{"formula": "Na2CdO2", "sg": "C2, #5", "xc": "DD-r²SCANH with spin-orbit coupling", "computed band gap [eV]": 3.29}
{"formula": "stephanite (Ag5SbS4)", "xc": "DFT-r2SCAN", "optical dielectric constant calculated with r2SCAN": 8.77}